## La3PtGe2 (Pnma)
r²SCAN results
net spin magnetic moment including spin–orbit interaction: 0.89 μB per formula unit

## Na2InTiS4 (P2/m)
r²SCAN results
mean Bader atomic volume of sodium: 9.1 Å^3
mean Bader atomic volume of indium: 14.9 Å^3
mean Bader atomic volume of titanium: 10.1 Å^3
mean Bader atomic volume of sulfur: 29.2 Å^3

## VPt12Sn3 (P4/mmm)
r²SCAN results
resistivity–mean free path product along the worst axis: 45.9 ×10⁻¹⁶ Ω m²
transport spin polarization P_t: 20 %

## Sr3WO6 (R-3)
HSE06 results
calculated energy band gap: 4.75 eV

## TiNbAs2 (P-3m1)
r²SCAN results
shortest Ti–As bond length: 2.60 Å
shortest Nb–As bond length: 2.64 Å

## Mn5Sb(PO4)6 (P1)
HSE06 results
calculated minimum direct band gap: 2.66 eV
calculated band gap with SOC: 2.63 eV

## MgInBi (F-43m)
HSE06 results
calculated energy band gap: 0.07 eV

## NiPt2In4 (R-3m)
r²SCAN results
bulk modulus B_0: 105 GPa

## Sc3S (Cmcm)
r²SCAN results
CIE L*: 73
CIELAB a* (+ red, − green): 2
b*: 2
C* value in CIELAB color space: 3

## C16H13FN2O6 (P21)
r2SCAN+rVV10 results
E_f: -0.34 eV per atom

## CsCr(NH3)6(ClO4)2Cl2 (R-3)
r2SCAN+U+rVV10 results
Cr local moment: 2.55 Bohr magnetons

## Y2FeAl8 (P4/mmm)
r²SCAN results
E_f: -0.38 eV per atom

## Fe2PdBr8 (C2/m)
r2SCAN+U+rVV10 results
n(Fe 3d) per atom summed over filled states: 6.0
normalized first moment of the occupied Fe 3d projected density of states about the VBM: -5.74 eV
n(Pd 4d) per atom summed over filled states: 8.9
normalized first moment of the occupied Pd 4d projected density of states about the VBM: -1.78 eV
n(Br 4p) per atom summed over filled states: 5.4
normalized first moment of the occupied Br 4p projected density of states about the VBM: -2.07 eV

## La2PdPt4Sn3 (P-4m2)
r²SCAN results
DOS at the Fermi level (SOC included): 0.60 per eV per atom

## Ta5Al (Cmmm)
r²SCAN results
reflectance at 450 nm: 53 %
reflectance at 550 nm: 58 %
reflectance at 633 nm: 60 %
reflectance at 650 nm: 60 %

## ReSbO2F8 (P21/c)
r2SCAN+rVV10 shifted to the HSE06 gap results
static refractive index n(0): 1.68
high-frequency dielectric constant: 2.81
optical constant n at 589 nm: 1.70
birefringence in the long-wavelength limit: 0.110
birefringence at 589 nm: 0.122
V_d: 38